DFT results

## MgS2O7 (space group P-1)
DFT (r2SCAN) results
average volume per atom: 13.3 Å³/atom